DFT results

According to ωB97M-V//ωB97X-D3(BJ), gaseous YEtCl2 (name: dichloro(ethyl)yttrium) has an energy of the relaxed cation relative to the cation at the neutral geometry of -0.92 eV and an anion energy change on relaxation from the neutral geometry (with rearrangement) of -0.33 eV.